At the RPBE level, the C11b MoSi2 (112)[1-10] symmetric tilt GB with Ti on Si sites (1.22 solute atoms/nm²) (remark: not checked against measurements) shows an E_seg at the most stable site vs. the same site type in bulk MoSi2 (negative if bound) of -1.30 eV.